Simulation summary

Calculations on orthorhombic PHF₂ (space group P2₁2₁2₁) with r2SCAN+D3(BJ) yield a largest F–ligand distance in the first coordination shell of 1.611 Å. With rev-vdW-DF2, we obtain for orthorhombic Sn₂NF (space group Pmn2₁) (-1% uniaxial strain parallel to [100]) a largest F–ligand distance in the first coordination shell of 2.310 Å and a strain averaged over the two transverse directions of 0.231 %. Calculations on Ga2HfZrP4F2 (space group Imm2) with PBEsol yield a largest F–ligand distance in the first coordination shell of 2.207 Å. Calculations on monoclinic CoLiF₄ (space group P2₁/c) (+2% uniaxial strain parallel to [010]) with PBE yield a largest F–ligand distance in the first coordination shell of 2.042 Å and a strain averaged over the two transverse directions of -0.658 %. With r²SCAN, we obtain for monoclinic Co₃Li₄OF₈ (space group Cm) ((100) in-plane biaxial strain of +1%) a largest F–ligand distance in the first coordination shell of 2.208 Å and an ε_⊥ (normal to the (100) plane) of -0.751 %. Calculations on orthorhombic Fe₄O₃F₅ (space group Amm2) with PBE yield a largest F–ligand distance in the first coordination shell of 2.159 Å. Calculations on CdZnF4 (space group Cmmm) with PBEsol yield a largest F–ligand distance in the first coordination shell of 2.230 Å. Calculations on orthorhombic Zn₃Ge₃P₄F₄ (space group Imm2) with PBE (remark: doubtful) yield a largest F–ligand distance in the first coordination shell of 2.066 Å. Calculations on alpha-AuO₂F₆ ((001) in-plane biaxial strain of +4.5%) with r2SCAN+D3(BJ) yield a largest F–ligand distance in the first coordination shell of 1.922 Å. Calculations on orthorhombic VOF₃ (space group Pnc2) ((100) in-plane biaxial strain of +0.75%) with PBE+D3(BJ) yield a largest F–ligand distance in the first coordination shell of 1.913 Å and an ε_⊥ (normal to the (100) plane) of -0.093 %. Calculations on orthorhombic CaSr₂F₆ (space group Immm) ((001) in-plane biaxial strain of +2.4%) with PBEsol yield a largest F–ligand distance in the first coordination shell of 3.080 Å and an ε_⊥ (normal to the (001) plane) of -1.975 %.